Ni replacing Pt (site 1 of 4) in Mg2ZrPt9 [#123] (1 out of 18) was studied in HSE06, where its density of states within about 0.4 eV of the Fermi level equals 0.562 states/eV per atom.
The neutral F vacancy (site 2 of 2) in post-perovskite NaNiF3 (30-atom simulation cell) was studied in PBEsol (remark: not the ground state; doubtful: the cell isn't fully relaxed), where its net spin moment of the cell equals 11 μB and its largest spin moment on one atom equals 1.634 μB.